Computed values

According to PET-OMat-S (machine-learned potential), CaMg2Bi2 [P-3m1] (uniaxial strain ε = +1% along [1-100]) (remark: without LO-TO splitting) has a highest Γ-point phonon frequency of 223 cm-1.